formula; case; functional; remark; site-to-site variation (1σ) in the Ga 2p core-level shift across the 7 sites where the atom in question is Ga [eV]
amorphous InGaZnO4 (cooled at 3 K/ps); "nearest metal to an H on metal at an O vacancy holding one H (charge -1; with two electrons trapped on metals)"; HSE06 ΔSCF on r2SCAN geometries; "not checked against measurements; a learned potential made the glass; most sites may ionize in a larger cell; some sites include a lasting rearrangement of the glass; most sites are probably less stable than at charge +1"; 0.31